Computed values

We ran HISS on BaZnO2 in Pna21 and found that its calculated smallest valence-to-conduction band gap at the same k-point is 4.643 eV.